First-principles data

BEEF-vdW against the same mixture gives triclinic NbNS4 (No. 2) (compare: mixture) a reaction energy for formation from competing phases with the BEEF-vdW functional of 3 meV atom⁻¹. BEEF-vdW against the same mixture gives orthorhombic manganese arsenide (Mn3As2) (No. 72) (compare: mixture) a reaction energy for formation from competing phases with the BEEF-vdW functional of 55 meV atom⁻¹. BEEF-vdW against the same mixture gives monoclinic zirconium tantalum nitride (ZrTa3N2) (No. 7) (compare: mixture) a reaction energy for formation from competing phases with the BEEF-vdW functional of 51 meV atom⁻¹. BEEF-vdW against the same mixture gives GdCu3O6 (C2/m) (compare: mixture) a reaction energy for formation from competing phases with the BEEF-vdW functional of 115 meV atom⁻¹. BEEF-vdW against the same mixture predicts that Tm3Lu3AuBi2 (P-62m) (compare: mixture) has a reaction energy for formation from competing phases with the BEEF-vdW functional of 24 meV atom⁻¹. BEEF-vdW against the same mixture gives rhombohedral lanthanum yttrium phosphide (LaY3P4) (No. 166) (compare: mixture) a reaction energy for formation from competing phases with the BEEF-vdW functional of 12 meV atom⁻¹. BEEF-vdW against the same mixture gives tetragonal niobium nickel silicide (NbNi2Si2) (No. 139) (compare: mixture) a reaction energy for formation from competing phases with the BEEF-vdW functional of 51 meV atom⁻¹. BEEF-vdW against the same mixture gives rhombohedral Sr2BN5 (No. 166) (compare: mixture) a reaction energy for formation from competing phases with the BEEF-vdW functional of -42 meV atom⁻¹. BEEF-vdW against the same mixture predicts that triclinic lithium magnesium beryllium hydride (LiMgBeH5) (No. 2) (compare: mixture) has a reaction energy for formation from competing phases with the BEEF-vdW functional of 4 meV atom⁻¹. BEEF-vdW against the same mixture gives rhombohedral ordered Sr0.5Ca0.5HfO3 (No. 146) (compare: mixture) a reaction energy for formation from competing phases with the BEEF-vdW functional of 44 meV atom⁻¹. BEEF-vdW against the same mixture gives tetragonal lanthanum yttrium osmium phosphide (LaYOs4P4) (No. 123) (compare: mixture) a reaction energy for formation from competing phases with the BEEF-vdW functional of 59 meV atom⁻¹. BEEF-vdW against the same mixture gives hexagonal tantalum beryllium boride (Ta4BeB7) (No. 187) (compare: mixture) a reaction energy for formation from competing phases with the BEEF-vdW functional of 23 meV atom⁻¹. BEEF-vdW against the same mixture predicts that orthorhombic potassium copper antimonide (K2CuSb) (No. 63) (compare: mixture) has a reaction energy for formation from competing phases with the BEEF-vdW functional of -42 meV atom⁻¹. BEEF-vdW against the same mixture predicts that hexagonal Mg3BN3 (No. 176) (compare: mixture) has a reaction energy for formation from competing phases with the BEEF-vdW functional of 56 meV atom⁻¹. BEEF-vdW against the same mixture predicts that tetragonal barium niobium oxide (Ba2Nb3O9) (No. 123) (compare: mixture) has a reaction energy for formation from competing phases with the BEEF-vdW functional of 25 meV atom⁻¹. BEEF-vdW against the same mixture predicts that tetragonal calcium nickel silicide (CaNiSi3) (No. 107) (compare: mixture) has a reaction energy for formation from competing phases with the BEEF-vdW functional of 3 meV atom⁻¹. BEEF-vdW against the same mixture predicts that triclinic chromium vanadium oxide (CrV2O7) (No. 2) (compare: mixture) (remark: relaxed again into space group R-3) has a reaction energy for formation from competing phases with the BEEF-vdW functional of 21 meV atom⁻¹. BEEF-vdW against the same mixture predicts that rhombohedral tantalum tungsten carbide (Ta3WC3) (No. 160) (compare: mixture) has a reaction energy for formation from competing phases with the BEEF-vdW functional of 27 meV atom⁻¹. BEEF-vdW against the same mixture predicts that orthorhombic copper iron sulfide (CuFe4S4) (No. 25) (compare: mixture) has a reaction energy for formation from competing phases with the BEEF-vdW functional of 96 meV atom⁻¹. BEEF-vdW against the same mixture gives rhombohedral LiOCN (No. 160) (compare: mixture) a reaction energy for formation from competing phases with the BEEF-vdW functional of 107 meV atom⁻¹. BEEF-vdW against the same mixture gives half-Heusler NiYSb (compare: mixture) a reaction energy for formation from competing phases with the BEEF-vdW functional of -120 meV atom⁻¹. BEEF-vdW against the same mixture predicts that cubic thallium barium tantalum oxide (TlBa2TaO6) (No. 225) (compare: mixture) has a reaction energy for formation from competing phases with the BEEF-vdW functional of -8 meV atom⁻¹. BEEF-vdW against the same mixture gives chalcopyrite CuBSe2 (compare: mixture) a reaction energy for formation from competing phases with the BEEF-vdW functional of 57 meV atom⁻¹. BEEF-vdW against the same mixture predicts that trigonal Lu2NBr2 (No. 164) (compare: mixture) has a reaction energy for formation from competing phases with the BEEF-vdW functional of 66 meV atom⁻¹. BEEF-vdW against the same mixture gives trigonal nickel telluride (Ni2Te) (No. 164) (compare: mixture) a reaction energy for formation from competing phases with the BEEF-vdW functional of -6 meV atom⁻¹. BEEF-vdW against the same mixture predicts that CaTi2O4 (Cmcm) (compare: mixture) has a reaction energy for formation from competing phases with the BEEF-vdW functional of 28 meV atom⁻¹.